First-principles data

Compound	Space group	System	Theory	Remark	Result
MnI3	P63/mcm	spins up-up-down-down	BEEF-vdW	-	DOS within ~0.4 eV of EF 0.788 states/eV per atom; largest on-site spin moment 3.857 Bohr magnetons; energy relative to the solution from a ferromagnetic initial guess 19.07 meV per Mn atom
Mn2Hf3Si4	C2/m, monoclinic	-	GGA-PBEsol	-	volume 15.0 A^3/atom
CdBeZn2S4	I-42m	-	HSE	-	photon energy at which the absorption coefficient reaches 10 μm⁻¹ 4.596 eV; power reflection coefficient at 589 nm 16.42 %; refractive index at 589 nm 2.362; imaginary refractive index (589 nm) 0.000; refractive index at 193 nm 3.064; imaginary refractive index (193 nm) 1.295
Ca5MgTe5S	Cm	-1.5% biaxial strain in the (100) plane	MS1	-	calculated band gap 1.98 eV
CaSbO3	C2/m, monoclinic	-	MACE-MPA-0 (machine-learned potential)	-	lowest zone-center optical phonon frequency (negative if imaginary) -34.96 1/cm
GeSi3O8	Cmmm	on the lattice of SnSi3O8	HSE	-	calculated band gap 4.71 eV
MoCo2NiSi5	Cm	-0.5% uniaxial strain along [001]	MACE-MPA-0 (machine-learned potential)	-	E(ε) − E(0) 0.163 meV atom⁻¹; longitudinal stress in uniaxial tension (+) or compression (−) -0.772 GPa
Cr6O	P-31m, trigonal	-	HSE	-	calculated band gap 0.00 eV
HfZr5C6	P6/mmm, hexagonal	-	r2SCAN+D3(BJ)	-	DOS within ~0.4 eV of EF 0.399 states/eV per atom
Pb2NbO4	I4/mmm, tetragonal	-	SevenNet-0 (machine-learned potential)	-	volume 15.6 A^3/atom
Y2Ni2Al	Immm, orthorhombic	-	GGA-PBEsol	-	DOS within ~0.2 eV of EF 0.738 states/eV per atom
ordered ZnSe0.5S0.5	P-4m2, tetragonal	-	DD-RSH-CAM	-	calculated minimum direct energy gap 3.324 eV
Sc2SbS	R-3m, rhombohedral	-	WC	-	DOS within ~0.2 eV of EF 0.490 states/eV per atom; mean Fermi velocity ⟨vF⟩ 4.535 10⁵ m/s
K2CaPbBr6	Fm-3m	-	vdW-DF-cx	-	directionally averaged hole effective mass (harmonic mean) 1.127 m_e
Ru3PtAl4	R-3m	+1.5% biaxial strain in the (0001) plane, other dimensions held	GGA-PBEsol	-	E(ε) − E(0) 9.176 meV atom⁻¹; average in-plane stress (tensile positive) 7.305 GPa
CoNiCu3	Imm2, orthorhombic	-	r²SCAN	-	longest center-to-vertex distance in the Cu coordination polyhedron 2.548 Å
CoPt4	I4/mmm, tetragonal	-1.6% (001) biaxial strain	MACE-MPA-0 (machine-learned potential)	-	volume 14.7 A^3/atom
Pb2SrCaS4	P2/m, monoclinic	-	GGA-PBEsol	-	volume 25.3 A^3/atom
TiCu3Al	Cmcm, orthorhombic	-	GGA-PBEsol	-	DOS within ~0.2 eV of EF 0.443 states/eV per atom; GH 60.16 GPa; Young's modulus (Voigt–Reuss–Hill average) 159.4 GPa; Poisson's ratio (Voigt–Reuss–Hill average) 0.325; longitudinal wave velocity of the polycrystalline aggregate 5.810 km s⁻¹; vt (polycrystal) 2.959 km s⁻¹
GaAl2B2As5	R3m, rhombohedral	-	r²SCAN	-	calculated minimum direct energy gap 0.620 eV
Fe5Pt4Ni	P4/mmm, tetragonal	uniaxially strained by +0.75% along [001]	GGA-PBEsol	-	DOS within ~0.2 eV of EF 0.676 states/eV per atom; spin polarization near the Fermi level -39.91 %; largest on-site spin moment 2.880 Bohr magnetons; longitudinal stress in uniaxial tension (+) or compression (−) 1.727 GPa
PbHfSiO5	C2/c	on the lattice of CaHfSiO5	MS2	doubtful	CBM effective mass 1.19 m_e
ZnHg2SSe2	P3m1, trigonal	under an applied pressure of 6 GPa	CHGNet 0.3.0 (machine-learned potential)	-	volume 20.2 A^3/atom
Zn4ScGaO7	P63/mmc	-	r²SCAN	-	volume 11.6 A^3/atom
Cl	Cmce	+0.75% uniaxial strain along [100]	QSGW	-	calculated minimum direct energy gap 7.538 eV
Y2AuCu	Pmc21, orthorhombic	-	BLYP	-	DOS within ~0.2 eV of EF 0.786 states/eV per atom
KTlO	C2/m, monoclinic	uniaxially strained by -3.6% along [010], zero transverse strain	TASK	-	directionally averaged hole effective mass (harmonic mean) 1.664 m_e
PtCu3	Pmm2, orthorhombic	-	TASK	-	DOS within ~0.2 eV of EF 0.304 states/eV per atom; mean Fermi velocity ⟨vF⟩ 7.106 10⁵ m/s
Rb2PbF2I4	I4/mmm, tetragonal	-	SCAN+rVV10	doubtful: it includes the strain energy of another functional's geometry	E_f -1.53 eV atom⁻¹
NbCr3CN3	P3m1, trigonal	-	WC	-	DOS within ~0.2 eV of EF 0.448 states/eV per atom
Ni3Pt4Cu	P4/mmm, tetragonal	-	MACE-MPA-0 (machine-learned potential)	-	GH 79.06 GPa; Young's modulus (Voigt–Reuss–Hill average) 210.3 GPa; single-crystal elastic constant C11 341.0 GPa; single-crystal elastic constant C12 123.3 GPa; single-crystal elastic constant C13 171.7 GPa; single-crystal elastic constant C33 248.0 GPa
SnZn2F6	P-62m, hexagonal	-	SCAN	-	CBM effective mass 0.50 m_e